1. m-hafnium(IV) oxide, vacancy–Si complex (v$_{Hf}$–Si$_{Hf}$), at the energy minimum of the migration path: HSE (remark: a rival form or path lies close; not checked against measurements) relaxation volume (charge -4, Fermi level at the valence band top) 10.4 Å³, relaxation volume (charge -4, Fermi level at the conduction band bottom) 10.2 Å³
2. ordered Hf$_{0.5}$Zr$_{0.5}$O$_2$ (Pc, #7), vacancy–N complex (v$_{O}$–N$_{O}$), ordered alloy, lowest-energy configuration for each charge state: r²SCAN (remark: not checked against measurements) relaxation volume (charge +1, Fermi level at the valence band top) 1.7 Å³, relaxation volume (charge +1, Fermi level at the conduction band bottom) 3.8 Å³, slope of the formation energy with tensile biaxial strain in the (001) plane (charge +1, Fermi level at the valence band top) 29 meV/%, slope of the formation energy with tensile strain under uniaxial stress along [100] (charge +1, Fermi level at the valence band top) 9 meV/%
3. 4H-SiC (P63mc), P on C's site next to interstitial N, in its lowest form at each charge: r²SCAN (remark: the pair may not be bound; not checked against measurements) relaxation volume (charge +2, Fermi level at the valence band top) 18.6 Å³, relaxation volume (charge +2, Fermi level at the conduction band bottom) 19.4 Å³, slope of the formation energy with tensile biaxial strain in the (001) plane (charge +2, Fermi level at the valence band top) -747 meV/%, slope of the formation energy with tensile strain under uniaxial stress along [100] (charge +2, Fermi level at the valence band top, minimum over orientations) -358 meV/%, slope of the formation energy with tensile strain under uniaxial stress along [100] (charge +2, Fermi level at the valence band top, maximum over orientations) -198 meV/%
4. rock-salt magnesium monoxide, Hf replacing Mg (Hf$_{Mg}$), most stable configuration of each charge state: HSE (remark: not checked against measurements) relaxation volume (charge +1, Fermi level at the valence band top) 8.5 Å³, relaxation volume (charge +1, Fermi level at the conduction band bottom) 18.9 Å³
5. β-Si3N4 (P63/m), B on Si's site next to P on Si's site, in its lowest form at each charge: r²SCAN (remark: not checked against measurements) relaxation volume (charge +1, Fermi level at the valence band top) -9.8 Å³, relaxation volume (charge +1, Fermi level at the conduction band bottom) -7.5 Å³
6. bixbyite yttrium sesquioxide, vacancy–Ti complex (v$_{Y}$–Ti$_{Y}$), at the energy minimum of the migration path: HSE (remark: a rival form or path lies close; not checked against measurements) relaxation volume (charge -2, Fermi level at the valence band top) -2.6 Å³, relaxation volume (charge -2, Fermi level at the conduction band bottom) -11.8 Å³
7. Al$_3$Sc (scandium trialuminide) (Pm$\bar{3}$m, #221), Al vacancy at an APB lying on the (111) plane, rigid-body shift (1/2)[1$\bar{1}$0]: r2SCAN (VASP) relaxation volume (far from the fault) -1.1 Å³
8. wurtzite aluminium nitride, vacancy–Si complex (v$_{N}$–Si$_{Al}$), most stable configuration of each charge state: DD-r2SCAN (remark: not checked against measurements) relaxation volume (charge -1, Fermi level at the valence band top) -0.9 Å³, relaxation volume (charge -1, Fermi level at the conduction band bottom) -7.9 Å³, slope of the formation energy with tensile biaxial strain in the (001) plane (charge -1, Fermi level at the valence band top) 69 meV/%, slope of the formation energy with tensile strain under uniaxial stress along [100] (charge -1, Fermi level at the valence band top, minimum over orientations) -19 meV/%, slope of the formation energy with tensile strain under uniaxial stress along [100] (charge -1, Fermi level at the valence band top, maximum over orientations) 46 meV/%
9. InGaZnO$_4$ (indium gallium zinc oxide) (P2/m, #10), vanadium replacing Ga, cation-ordered structure, lowest-energy configuration for each charge state: HSE (remark: not checked against measurements) relaxation volume (charge 0) 1.7 Å³
10. low quartz (silicon(IV) oxide), vacancy–F complex (v$_{Si}$–F$_{O}$), most stable configuration of each charge state: DD-r2SCAN (remark: not checked against measurements) relaxation volume (charge 0) -1.0 Å³
11. beta-gallium sesquioxide (C2/m, #12), Au in an interstitial position (Au$_{i}$), at the energy minimum of the migration path: r²SCAN (remark: not checked against measurements) relaxation volume (charge +1, Fermi level at the valence band top) 19.1 Å³, relaxation volume (charge +1, Fermi level at the conduction band bottom) 26.3 Å³
12. hexagonal gallium mononitride, H–P complex (H$_{i}$–P$_{N}$), most stable configuration of each charge state: DD-r2SCAN (remark: not checked against measurements) relaxation volume (charge -1, Fermi level at the valence band top) 18.2 Å³, relaxation volume (charge -1, Fermi level at the conduction band bottom) 12.1 Å³, slope of the formation energy with tensile biaxial strain in the (001) plane (charge -1, Fermi level at the valence band top) -290 meV/%, slope of the formation energy with tensile strain under uniaxial stress along [100] (charge -1, Fermi level at the valence band top, minimum over orientations) -99 meV/%, slope of the formation energy with tensile strain under uniaxial stress along [100] (charge -1, Fermi level at the valence band top, maximum over orientations) -97 meV/%
13. TiN (titanium(III) nitride) (Fm$\bar{3}$m, #225), F in an interstitial position (F$_{i}$), most stable position, F coordination: 4 Ti + 4 N: r²SCAN (remark: rough, from a coarse k-mesh) relaxation volume 12.9 Å³
14. Cu (copper) (Fm$\bar{3}$m, #225), Cr-vacancy complex (v$_{Cu}$–Cr$_{Cu}$), at the energy minimum of the migration path: r²SCAN (remark: a rival form or path lies close; the same calculation in PBEsol missed its lab check) relaxation volume 0.0 Å³
15. CaF2-type cobalt disilicide, Rh replacing Co (Rh$_{Co}$): RPBE (remark: not checked against measurements) relaxation volume 6.9 Å³, slope of the formation energy with tensile biaxial strain in the (001) plane -55 meV/%, slope of the formation energy with tensile strain under uniaxial stress along [100] -17 meV/%
16. diamond cubic Si (Fd-3m), Ga on Si's site next to Zn on Si's site, in its lowest form at each charge: HSE relaxation volume (charge 0) 9.0 Å³, slope of the formation energy with tensile biaxial strain in the (001) plane (charge 0, minimum over orientations) -98 meV/%, slope of the formation energy with tensile biaxial strain in the (001) plane (charge 0, maximum over orientations) -54 meV/%, slope of the formation energy with tensile strain under uniaxial stress along [110] (charge 0, minimum over orientations) -106 meV/%, slope of the formation energy with tensile strain under uniaxial stress along [110] (charge 0, maximum over orientations) 14 meV/%